DFT results

r2SCAN+rVV10 gives AuCu₄ (space group #166) a density of states N(E) averaged over approximately EF ± 0.2 eV of 0.284 states/eV per atom.